| compound | symmetry | system | method | calculated band gap [eV] |
|---|---|---|---|---|
| Bi2Sb2STe5 | P2/m, No. 10 | +1% biaxial strain in the (001) plane | B1WC | 0.56 |
| Cu2SnSeS2 | Cc, No. 9 | - | LDA | 0.00 |
| CaPdAl6 | P4/mmm, No. 123 | - | revTPSS | 0.00 |
| barium magnesium tungstate (Ba2MgWO6) | P4/mmm, No. 123 | P4/mmm order with 33% unlike pairs | r²SCAN | 0.00 |